DFT results

Compound, System, Method, Nearest-neighbor Ni-F distance (charge state +2) [Å], Nearest-neighbor Ni-F distance (charge state 0) [Å], Nearest-neighbor Ni-F distance (charge state -1) [Å], Nearest-neighbor Ni-F distance (charge state -2) [Å]
rhombohedral AlF3, Ni interstitial defect, r2SCAN meta-GGA, 2.01, 1.87, 1.81, 1.98